formula; symmetry; system; theory; result
Ti4AlPN2; P-6m2; -; r²SCAN; "phonon-limited resistivity at 300 K along the best direction in r2SCAN 24.36 μΩ cm; ratio of the highest to the lowest resistivity by direction in r2SCAN 1.07; phonon-limited resistivity at 77 K by Ziman's formula in r2SCAN 1.41 μΩ cm; rise of the phonon-limited resistivity with temperature at 300 K in r2SCAN 0.454 % per K; Drude lifetime of the electrons at 300 K in r2SCAN 23.6 fs; plasma energy in r2SCAN 2.89 eV"
SrSn2; No. 63; -; r2SCAN+rVV10; calculated band gap 0.0 eV
CaCrN2; No. 122; -; r²SCAN; "density 3.81 g/cm³; energy above competing phases 165 meV/atom; cohesive energy 4.70 eV/atom"
Sr2Cd2P2Te; No. 166; -; r2SCAN+rVV10 with independent particles and r2SCAN+rVV10's gap, where absorption reaches 1 per μm; photon energy at which absorption reaches 1 per μm 1.43 eV
HfZrB2; No. 38; -; r²SCAN; energy above competing phases 61 meV/atom
Mn2SnS4; No. 65; -; HSE; calculated least direct gap 1.95 eV
Sc2SnC MAX phase; -; -; r²SCAN; net magnetic moment 0.0 μB per atom
MgP2O6; C2; compare: structure; DFT-LDA; "volume in LDA 12.85 Å³ per atom; formation energy in LDA -2.664 eV per atom"
InSiHS; P21/m; -; a fit to the RPA's screening (on r2SCAN's bands); inverse range of the screening 1.17 Å⁻¹
Sr4O3(O2); No. 166; -; HSE; calculated least direct gap 0.72 eV
MgTi2CN2; No. 71; -; r²SCAN; net magnetic moment 0.0 μB per atom
AlIBr4Cl4; P1; -; rev-vdW-DF2; density 3.12 g/cm³
KSnSb; P63mc; -; r2SCAN+rVV10; "density 4.31 g/cm³; energy above competing phases -38 meV/atom; cohesive energy 2.82 eV/atom"
K2ScTcO6; No. 225; -; r²SCAN; calculated band gap 0.9 eV
Tm3Ga2Ge3; No. 63; -; r²SCAN; formation energy -0.8 eV per atom
Sc2IrH2; I4/mmm; -; r²SCAN; volume 12 Å³ per atom